compound	system	functional	remark	N-H bond length (min) [Å]	longest N-H bond distance [Å]	d(N–Si) [Å]	N–Hf bond length to the adsorbate [Å]	H···N hydrogen-bond length (as donor) [Å]
β-Si3N4(0001) with 6.0 NH2 and 6.0 NH per nm²	surface N atom (bonded to 2 H and Si, and to Hf of the adsorbate; donating an H bond to N; level with the adsorbate-free surface's top heavy atom; one of 2 alike) beside the adsorbed product of the step Hf-N-H* + TiCl4 → Hf-N-TiCl3* + HCl (earlier: HfCl4 binds at N-H and loses Cl as HCl, then NH3 replaces the grafted group's Cl with NH2, releasing HCl (three times)), coverage 0.67 per nm²	r²SCAN+rVV10	the product may have lower forms	1.01	1.02	1.76	2.45	1.94